Calculated properties

- Y8C2SeS3 in C2/m: PBEsol E_form -1.4 eV atom⁻¹
- Y6As4PBi in C2/m, monoclinic: PBEsol E_form -1.5 eV atom⁻¹
- Zr4Pt2NiPd in Pm, monoclinic: N12 E_form -0.8 eV atom⁻¹
- Lu4Sc2Zn5Si in Cm, monoclinic: MS-PBEl (remark: doubtful: it includes the strain energy of another functional's geometry) E_form -0.4 eV atom⁻¹
- LaLuO3 in P6_3/mmc, hexagonal: r²SCAN E_form -3.8 eV atom⁻¹
- CaMgYZn in P4mm: PET-OMAD-S (machine-learned potential) E_form -0.2 eV atom⁻¹
- Mn3NiSn8 in P422: BEEF-vdW (remark: not the ground state; doubtful: it includes the strain energy of another functional's geometry) E_form 0.0 eV atom⁻¹
- HfZrVS6 in Cm, monoclinic: HSE06+D3(BJ) (remark: doubtful: it includes the strain energy of another functional's geometry) E_form -1.6 eV atom⁻¹
- FeRu2Sn3 in Imma, orthorhombic: PET-OMat-S (machine-learned potential) E_form -0.1 eV atom⁻¹
- CdIn4As4Se in R3m: LDA (remark: doubtful: it includes the strain energy of another functional's geometry) E_form -0.3 eV atom⁻¹
- NbCrMo in Imma: OFR2 E_form 0.1 eV atom⁻¹
- Ni3Fe in P6_3/mmc, hexagonal: SevenNet-0 (machine-learned potential) E_form 0.0 eV atom⁻¹
- In5AlAs2P2Sb2 in Pm, monoclinic: PBEsol E_form -0.2 eV atom⁻¹
- LaNi2SbN in Cmcm: HSE06 (remark: doubtful: it includes the strain energy of another functional's geometry) E_form -0.7 eV atom⁻¹
- InAu2Sb in P4/mmm, tetragonal: PBEsol+D3(BJ) (remark: doubtful: it includes the strain energy of another functional's geometry) E_form 0.0 eV atom⁻¹
- Sr4Pd8BiSb3 in Fmm2: HSE06 (remark: doubtful: it includes the strain energy of another functional's geometry) E_form -0.9 eV atom⁻¹
- MgNi4Ga3 in R-3m, rhombohedral: HSE06 (remark: doubtful: it includes the strain energy of another functional's geometry) E_form -0.4 eV atom⁻¹
- Mg2IrZn2 in C2/c, monoclinic: r²SCAN-L (remark: doubtful: it includes the strain energy of another functional's geometry) E_form -0.3 eV atom⁻¹
- Ba4As in Pm-3m, cubic: r²SCAN+rVV10 E_form -0.6 eV atom⁻¹
- LuY2FeCo8 in R3m, rhombohedral: PBEsol E_form -0.2 eV atom⁻¹
- NaMg2AlS4 in I-42m, tetragonal: PBEsol E_form -1.3 eV atom⁻¹
- Ga5P3Sb2 in Imm2: r²SCAN E_form -0.4 eV atom⁻¹
- ZrPd2Si2 in Cmc21: r²SCAN E_form -0.8 eV atom⁻¹
- Ge2Si in P2_1, monoclinic: PBEsol E_form 0.1 eV atom⁻¹
- Gd3Ag3Si2Ge in P-62m, hexagonal: SevenNet-0 (machine-learned potential) E_form -0.6 eV atom⁻¹
- CdGeO3 in C2/c, monoclinic: r²SCAN E_form -1.6 eV atom⁻¹
- ZrNbAlC in P-3m1, trigonal: MACE-MPA-0 (machine-learned potential) E_form -0.6 eV atom⁻¹
- Zr8Cu2FeNi in P422: OFR2 (remark: doubtful: it includes the strain energy of another functional's geometry) E_form -0.2 eV atom⁻¹
- ordered Ta0.25Nb0.75Co2Al in Pm-3m, cubic: MACE-MPA-0 (machine-learned potential) E_form -0.4 eV atom⁻¹
- Zr5Sc3Pb8 in Cm, monoclinic: PBEsol E_form -0.2 eV atom⁻¹
- Ba2ZnO3 in C2/c, monoclinic: r²SCAN+rVV10 E_form -2.5 eV atom⁻¹
- In2SeS in Imm2, sheet, 1 layer: r²SCAN+rVV10 (remark: doubtful: it includes the strain energy of another functional's geometry) E_form -0.6 eV atom⁻¹